{"formula": "rearranged form of fluorinated wurtzite ZnO(10-10), with F", "case": "1.34 nm² surface cell", "xc": "r2SCAN+rVV10", "vacuum-referenced VBM of the slab's upper half [eV]": -7.57, "local LUMO energy in the slab's upper half (vacuum level as zero) [eV]": -5.74}